Simulation summary

- Sc₂Cu₃Zn in P6₃/mmc, No. 194: DFT-r2SCAN field gradient Vzz (Sc) 0.16 ×10²¹ V/m², field gradient's asymmetry (Sc) 0.00, quadrupole coupling size (Sc) 0.855 MHz, highest NQR line (Sc) 0.183 MHz, field gradient Vzz (Cu) -1.95 ×10²¹ V/m², field gradient's asymmetry (Cu) 0.15
- Sc₃O₂Se₂ in C2/m, No. 12: DFT-r2SCAN field gradient Vzz (O) -0.75 ×10²¹ V/m², field gradient's asymmetry (O) 0.56, quadrupole coupling size (O) 0.464 MHz, highest NQR line (O) 0.132 MHz, field gradient Vzz (Se) 3.36 ×10²¹ V/m², field gradient's asymmetry (Se) 0.22
- Rb3KPo2 in P-4m2: r²SCAN+rVV10 field gradient Vzz (K) 0.129 ×10²¹ V/m², field gradient's asymmetry (K) 0.00, quadrupole coupling size (K) 0.188 MHz, highest NQR line (K) 0.094 MHz, field gradient Vzz (Po) 5.36 ×10²¹ V/m², field gradient's asymmetry (Po) 0.99
- KCaCdBr5 in C2/c: r²SCAN+rVV10 field gradient Vzz (K) 1.78 ×10²¹ V/m², field gradient's asymmetry (K) 0.16, quadrupole coupling size (K) 2.60 MHz, highest NQR line (K) 1.30 MHz, field gradient Vzz (Ca) -2.13 ×10²¹ V/m², field gradient's asymmetry (Ca) 0.23